DFT results

Calculations on Al_{La}[0] in tetragonal Al1 Cu4 La2 Sn3 in P-4m2 (30-atom host supercell) with HISS yield a density of states within about 0.4 eV of the Fermi energy of 0.290 states/eV per atom.
With vdW-DF-C09, we obtain for TiMoC2 in R3m a density of states within about 0.4 eV of the Fermi energy of 0.100 states/eV per atom.
Calculations on Bi substituting for Si in Nb5Si3 in P63/mcm (8.33% Bi) with r2SCAN-L (remark: doubtful: the average over energy may be far from the value at the Fermi level itself, and can even change the other way) yield a density of states within about 0.4 eV of the Fermi energy of 0.602 states/eV per atom.
With r2SCAN+SOC, we obtain for Mg_{Sn}[0] in tetragonal La9 Mg1 Sn2 in P4/mmm (24-atom host supercell) a density of states within about 0.4 eV of the Fermi energy of 1.228 states/eV per atom.